AgCrS₄Ti (#10) by r²SCAN => net magnetization 0.0 μ_B/atom
NNb (#166) by r²SCAN => net magnetization 0.0 μ_B/atom
N₃YZn₃ (#166) by HSE => net magnetization 0.0 μ_B/atom
Br₆CeK₂ (#12) by r²SCAN+rVV10 => net magnetization 0.0 μ_B/atom
As₂GdK₃S₈ (#15) by r²SCAN+rVV10 (remark: the magnetic order is undecided) => net magnetization 0.5 μ_B/atom
CaO₆Sr₂U (#12) by r²SCAN => net magnetization 0.0 μ_B/atom
BiKMg (#129) by HSE => net magnetization 0.0 μ_B/atom
MnPtTe₃ (#164) by r²SCAN+rVV10 => net magnetization 0.0 μ_B/atom
ReGa4 (P4/mmm) by r²SCAN => net magnetization 0.0 μ_B/atom
Rb2Ag(CN)2 (P-1) by r²SCAN => net magnetization 0.0 μ_B/atom
B₂BeCo₂ (#127) by r²SCAN => net magnetization 0.4 μ_B/atom
AsCsF₆ (#216) by HSE => net magnetization 0.0 μ_B/atom
cubic Laves phase Ir₂U by GGA-PBE => net magnetization 0.0 μ_B/atom
FeLiPd₆ (#225) by GGA-PBE => net magnetization 0.5 μ_B/atom
IrO₄Os (#109) by GGA-PBEsol => net magnetization 0.0 μ_B/atom
Ga2Te5 (I4/m) by r²SCAN+rVV10 => net magnetization 0.0 μ_B/atom